## gas-phase ion-pair formation e⁻ + Re(OMe) → Re⁺ + OCH3⁻ + e⁻
B2GP-PLYP-D3(BJ)//ωB97X-D3(BJ) results
remark: not checked against measurements
thermochemical onset at 0 K: 9.22 eV

## gaseous NbCl4(NCO), name: tetrachloro(isocyanato)niobium
binary-encounter-Bethe (BEB) theory on Hartree-Fock orbitals with an ωB97M-V threshold results
remark: not checked against measurements; Hartree-Fock's electronic state may differ from DFT's
total electron ionization cross section at 12 eV: 0.193 Å²
total electron ionization cross section at 15 eV: 1.51 Å²
total electron ionization cross section at 20 eV: 5.76 Å²
total electron ionization cross section at 30 eV: 12.1 Å²
total electron ionization cross section at 50 eV: 17.5 Å²
total electron ionization cross section at 70 eV: 18.9 Å²

## interfacial Ge dangling bond (Si₂Ge back-bonds) at SiO$_{2}$ on unstrained Si$_{0.25}$Ge$_{0.75}$(001), 0.9 Å into the Si0.25Ge0.75 from interface 1, total charge +1, reaction: Ge-H + H in a bond of the channel → bare Ge + H2
HISS + transition-state theory with a kT/h prefactor results
remark: one path at one site in one model; the same calculation in HSE06 missed its lab check
log10(k$_{f}$/s⁻¹) with zero-point energy correction at 125 °C: -3.1
log10(k$_{f}$/s⁻¹) with zero-point energy correction at 400 °C: 3.7
log10 of the reverse-reaction rate per second with zero-point vibrational energy correction, 125 °C: 6.0
log10 of the reverse-reaction rate per second with zero-point vibrational energy correction, 400 °C: 9.1

## magnesium-doped wurtzite ZnO, 50% of cation sites, column-ordered along the c direction, fully relaxed Zn$_{24}$Mg$_{24}$O$_{48}$ supercell
LDA results
remark: the same calculation in r2SCAN+rVV10 missed its lab check
ε∞ (E ⊥ c): 3.68
ion-clamped dielectric constant parallel to c: 3.76